r²SCAN+rVV10 gives a C atom (in C4H10OSi; bonded to 3 H and O) of the adsorbed product of the step O-H* + O-Si(nPr)(OMe)2* → (O)2Si(nPr)(OMe)* + MeOH (earlier: Si(nPr)(OMe)3 binds at O-H and loses OMe as MeOH) on OH-terminated amorphous SiO2 (4.1 OH nm⁻²) (areal coverage of 0.69 per square nanometer) (remark: one small patch, and a learned potential made the glass; the surface is metastable, as it has a lower form; the product may have lower forms) a C–H bond length of 1.09 angstrom, a C–O bond length of 1.44 angstrom and a height above the topmost non-hydrogen atom of the adsorbate-free surface of 1.8 angstrom.

r²SCAN+rVV10 predicts that a C atom (bonded to 3 H and Si; one of 6 alike) of intact adsorbed SiMe3(NHSiMe3) on bare α-Al2O3 (0001) substrate (areal coverage of 0.73 per square nanometer) has a C–H bond length of 1.09 angstrom, a C–Si bond length of 1.85 angstrom and a height above the topmost non-hydrogen atom of the adsorbate-free surface of 2.5 angstrom.

r²SCAN+rVV10 predicts that a C atom (bonded to H and 2 C; one of 3 alike) of intact adsorbed MgCp2 on Si(100)-(2×1) with one NH2 and one H coadsorbed on each dimer in a non-alternating arrangement along the row (areal coverage of 0.85 per square nanometer) (remark: partly dissociated, with a bond stretched by over 18%) has a C–H bond length of 1.08 angstrom, an interatomic distance between bonded C atoms of 1.41 angstrom and a height above the topmost non-hydrogen atom of the adsorbate-free surface of 1.8 angstrom.